r²SCAN+rVV10 predicts that a surface O atom (bonded to 2 Ta, and to Al of the adsorbate; 2.2 Å below the adsorbate-free surface's top heavy atom) beside the adsorbed product of the step O-H* + O-AlMeCl* → (O)2AlCl* + CH4 (earlier: AlMe2Cl monomer binds at O-H and loses Me as CH4) on a-Ta2O5 (4.7 OH/nm²) (adsorbed at an areal density of 0.79/nm²) (remark: one small patch, and a learned potential made the glass; the surface is metastable, as it has a lower form; the product may have lower forms) has a minimum bond distance r_min(O–Ta) of 2.02 angstrom, a maximum bond distance r_max(O–Ta) of 2.18 angstrom and an O–Al bond length to the adsorbate of 1.79 angstrom.